Computed values

Compound, Space group, Functional, Result
hexagonal Cs6MgS4, No. 186, r2SCAN with spin-orbit coupling, share of Rashba's pattern in the conduction edge's spins in r2SCAN 0.00 %; valley splitting of the valence edge in r2SCAN 0.000 meV
Al2TeSe2, I41md, r2SCAN with spin-orbit coupling, share of Rashba's pattern in the conduction edge's spins in r2SCAN 88 %; share of the conduction edge's spins on one axis in r2SCAN 69 %; overall share of the conduction edge's spins on one axis in r2SCAN 46 %; valley splitting of the valence edge in r2SCAN 0.000 meV